- free-standing ZrO2 slab (parent phase: monoclinic P21/c, orientation: (-101), cation layers: 8), 35 Å² surface cell, 1 × (one O swapped for 2 F) on each of the top and bottom faces: r²SCAN+rVV10 (remark: not checked against measurements) surface stress along the cell's 5.23 Å edge (positive if tensile) 1.07 N/m, surface stress perpendicular to the cell's 5.23 Å edge (positive if tensile) 2.04 N/m, magnitude of the shear surface stress along the cell's 5.23 Å edge 0.01 N/m